Compound; Symmetry; Case; Theory; Remark; Result
monoclinic Ba3Zn2Pb2Si2; Cm, monoclinic; -; DFT-HSE06; -; density of states within about 0.2 eV of the Fermi level 0.158 states/eV per atom
hexagonal Mg9Te2SeC9; P-62m, hexagonal; -; SevenNet-l3i5 (machine-learned potential); -; volume 15.7 Å³ per atom
Ti2CuAl2; I4mm; -1% biaxial strain in the (001) plane; DFT-PBEsol; -; "density of states within about 0.2 eV of the Fermi level 0.680 states/eV per atom; energy relative to the unstrained cell 1.428 meV/atom; mean in-plane stress, positive in tension -1.460 GPa"
tetragonal Sr2Fe2OSe2F2; I4/mmm, tetragonal; alternating spin-up and spin-down (101) planes; DFT (LDA); -; "density of states within about 0.2 eV of the Fermi level 0.831 states/eV per atom; largest spin moment on one atom 2.933 μB"
trigonal BaHfSb2O8; P-3m1, trigonal; -; DFT-r2SCAN; -; "onset of strong absorption (10 per μm) 4.184 eV; reflectance at 589 nm 9.457 %; refractive index at 589 nm 1.888; extinction coefficient at 589 nm 0.000; refractive index at 193 nm 1.993; extinction coefficient at 193 nm 0.321"
hexagonal Co3Ni; P63/mmc, hexagonal; at a pressure of 8 GPa; CHGNet 0.3.0 (machine-learned potential); -; volume 10.2 Å³ per atom
Cs2MgPb; Cmcm; -; SOGGA; without LO-TO splitting; highest zone-center phonon 276 cm⁻¹
monoclinic Pd8Sn3; C2/m, monoclinic; +4.5% uniaxial deformation along [100]; r2SCAN+D3(BJ)-ATM; -; "energy relative to the unstrained cell 6.772 meV/atom; uniaxial stress, positive in tension 3.090 GPa"